At the r²SCAN level, Ti2TaC2Bi (space group P63/mmc) shows a bulk modulus of 160 GPa.
At the r²SCAN level, tetragonal La7Pt20B8 (lanthanum platinum boride) (space group I4/mmm, No. 139) shows a bulk modulus of 159 GPa.
At the r²SCAN level, gupeiite (Fe3Si) shows a bulk modulus of 176 GPa.
At the r²SCAN level, monoclinic Pd7Se2 (palladium selenide) (space group P2_1/c, No. 14) shows a bulk modulus of 145 GPa.